Calculated properties

Ca-doped monoclinic Hf0.5Zr0.5O2 (P21/c) with Ca on 6.25% of cation sites and charge-compensating vacancies on 3.12% of O sites, clamped to the polar phase's (001) plane at -2% biaxial strain, in its own lowest orientation, one quasi-random Hf15Zr15Ca2O62 cell by PBEsol (remark: not checked against measurements) → energy difference from the polar Pca2_1 film, E − E_film(Pca2_1) -26.0 meV per formula unit
CF3C(O)O* → CF2C(O)O* + F* on Rh(100) by harmonic transition-state theory on rev-vdW-DF2 (remark: this method missed its lab check on barriers) → base-10 logarithm of the forward reaction rate constant in s⁻¹ at 200 °C 0.9, base-10 logarithm of the forward reaction rate constant in s⁻¹ at 300 °C 3.0, base-10 logarithm of the forward reaction rate constant in s⁻¹ at 400 °C 4.5, log10 k_b (s⁻¹ per site, unit coverages) at 300 °C 1.1
B-doped InGaZnO4 (R3m, 6.25% of In sites, 7.7×10²⁰ cm⁻³), crystal with Ga and Zn in separate layers, periodic array of neutral dopants, at the undoped r2SCAN lattice, site symmetry 3m, no spin-orbit coupling by TASK on r2SCAN geometries (remark: not checked against measurements; another form is close in energy, and other methods may prefer it) → electron–dopant scattering potential (rms matrix element × cell volume) for states 0.60 Å⁻¹ apart and 1.09 eV from the band edge 72 eV Å³
ferroelectric lithium tantalate (space group #161), Cd(Li) by HSE06 + a hydrogenic model with r2SCAN's band mass (remark: not converged with the cell's size; the host's gap is unsure; this method missed its lab check) → E(+/0) - E_VBM 5.41 eV, E_CBM - E(+/0) 0.02 eV
clean (110) GaP, reaction As(CH3)3(g) → As(CH3)2* + CH3* (dissociative adsorption; As(CH3)2 goes to the P atom and CH3 to the Ga atom) at two bonded surface atoms (bare Ga and bare P), 1.25 nm² cell by r2SCAN+rVV10 (remark: this method missed its lab check on barriers; a higher saddle may lie on the way) → reaction barrier with respect to the adsorbed initial state 2.54 eV, transition-state energy relative to the separated reactants 1.26 eV, reverse barrier 2.52 eV
missing oxygen atom with 2 added hydrogen atoms near the interface of o-Hf0.5Zr0.5O2(100) on a-SiO2, 3.0 Å into the orthorhombic Hf0.5Zr0.5O2 from interface 1 by HISS (remark: one site in one model; the same calculation in HSE06 missed its lab check) → CTL (+2/0) relative to the o-Hf0.5Zr0.5O2 VBM 4.20 eV, CTL (0/-1) relative to the o-Hf0.5Zr0.5O2 VBM 5.79 eV, CTL (-1/-2) relative to the o-Hf0.5Zr0.5O2 VBM 6.17 eV
a-InGaZnO4 (cooling rate 270 K/ps), Zn atom (neighbours O at 1.90, 2.00 and 2.04 Å; H at 1.66 Å; nearest metal Ga at 2.80 Å; 1.66 Å from the defect) at an O vacancy with one H 3.5 Å away (charge -1; as H on metal; the missing O was bonded to 1 In and 3 Zn; the metals nearest to the vacant site are In at 1.6 Å, In at 1.8 Å, Zn at 2.0 Å, Zn at 3.6 Å and In at 3.9 Å) by r2SCAN ΔSCF (remark: not checked against measurements; a learned potential made the glass; metals trap two of the electrons, and in HSE06 such forms are almost never as stable as charge +1; includes a lasting rearrangement of the glass; without the cell's charged background, about 0.2 eV higher per unit of positive charge) → Zn 2p XPS binding energy shift vs. the mean over Zn atoms in the defect-free film 0.41 eV
amorphous Ga2O3, O atom (neighbours Ga at 1.89 Å (which has 4 O), Ga at 1.93 Å (4 O), Ga at 1.98 Å (4 O); 2.02 Å from the defect) at an O vacancy (charge +2; the missing O was bonded to 3 Ga; nearest metals Ga at 2.3 Å, Ga at 2.3 Å, Ga at 2.5 Å, Ga at 3.1 Å and Ga at 3.1 Å) by HSE06 on r2SCAN geometries (remark: such values missed their lab check; a learned potential made the glass) → NQCC C_Q for ¹⁷O 5.34 MHz, quadrupolar asymmetry parameter η_Q 0.61